Formula & System & Functional & Remark & Ionization potential [eV] \\
\hline
Ga2SeS & sheet & PBE & doubtful & 5.86 \\
ordered Sn$_{0.5}$Ge$_{0.5}$Se & ultrathin sheet, +2% uniaxial strain along the shortest lattice vector, other dimensions fixed & LDA & doubtful: the k-points may have missed a band edge, or a crossing of bands & 4.89 \\
GeS & ultrathin sheet, uniaxially strained by -0.75% along a shortest lattice vector & PBE+D3 & - & 5.12 \\
GeBi$_{2}$Te$_{4}$ & ultrathin sheet, -0.8% in-plane uniaxial strain perpendicular to the shortest lattice vector & PBE & doubtful: the k-points may have missed a band edge, or a crossing of bands & 5.17 \\
MgSn$_{2}$O$_{3}$ & ultrathin sheet, uniaxially strained by +1% along a shortest lattice vector & r2SCAN & - & 5.14 \\
CrSBr & ultrathin sheet, -1.2% in-plane uniaxial strain perpendicular to the shortest lattice vector & HSE06 & - & 7.02 \\
Zr$_{2}$PtSe$_{6}$ & ultrathin sheet, at the lattice parameters of HfZr$_{2}$Se$_{6}$ & BLYP & - & 5.30 \\
HgSbSeS$_{2}$ & ultrathin sheet & PBEsol & - & 5.83 \\
ordered W$_{0.5}$Mo$_{0.5}$O$_{3}$ & ultrathin sheet, uniaxially strained by +2.4% along a shortest lattice vector & PBEsol & doubtful & 8.05 \\
ZrSn$_{3}$S$_{8}$ & ultrathin sheet & r2SCAN & - & 6.97 \\
W2MoS6 & sheet, +2.4% uniaxial strain in its plane, at right angles to a shortest lattice vector & HSE06@PBE & - & 5.99 \\
Sb$_{2}$SeTe$_{2}$ & ultrathin sheet & PW91 & - & 5.08 \\
CaCl2 & sheet, +1.2% biaxial strain in its plane & revPBE+D3(BJ) & - & 8.11 \\
CPH$_{6}$F & ultrathin sheet & PBE+D3 & doubtful & 6.64 \\
Li$_{3}$ScGa$_{2}$S$_{6}$ & ultrathin sheet, at the lattice parameters of Li$_{3}$AlGa$_{2}$S$_{6}$ & HSE06 & - & 7.80 \\
PtSe2 & sheet, +2% uniaxial strain in its plane, at right angles to a shortest lattice vector & PBEsol & - & 5.69 \\
GaTe & ultrathin sheet & PBE & - & 5.31 \\
AlB$_{3}$N$_{2}$P$_{2}$ & ultrathin sheet, in-plane ε$_{xx}$ = ε$_{yy}$ = -3% & PBE & doubtful & 4.79 \\
ZrSnS$_{4}$ & ultrathin sheet & PBE & - & 6.58 \\
SnS & ultrathin sheet, at the lattice parameters of PbS & PBE & - & 4.72 \\
PbCl$_{2}$ & ultrathin sheet, in-plane ε$_{xx}$ = ε$_{yy}$ = +3% & HSE06 & - & 7.86 \\
SnGeBi$_{4}$Te$_{8}$ & ultrathin sheet, +2% in-plane uniaxial strain perpendicular to the shortest lattice vector & SCAN & doubtful: the k-points may have missed a band edge, or a crossing of bands & 5.23 \\
YOCl & ultrathin sheet, at the lattice parameters of BiOCl & r2SCAN & - & 7.79 \\
Sn$_{3}$SSe$_{5}$ & ultrathin sheet & PBEsol & doubtful & 5.96 \\